TASK predicts that Ge on Si's site near the interface of SiO2 on Si0.75Ge0.25(001) strained to Si (3.3 Å into the amorphous SiO2 from interface 2, at a site bonded to 4 O) (remark: one site in one model; shallow levels aren't counted) has a lowest-energy charge state over the entire Si0.75Ge0.25 bandgap of 0.00 e.